DFT results

At the harmonic transition-state theory on rev-vdW-DF2 level, the reaction Cu(CH3CH(CH2)CH3)* → Cu(CH3C(CH2)CH3)* + H* on Al/Cu-terminated η2-CuAl(001) (axes b < c < a) (remark: this method missed its lab check on barriers; the barrier may be too low, as DFT didn't follow the whole path) shows a log10 of the forward rate constant in s⁻¹ (200 °C) of 5.6, a log10 of the forward rate constant in s⁻¹ (300 °C) of 7.0, a log10 of the forward rate constant in s⁻¹ (400 °C) of 7.9 and a log10 of the backward rate constant in s⁻¹ (300 °C, per site at unit coverages) of 8.8.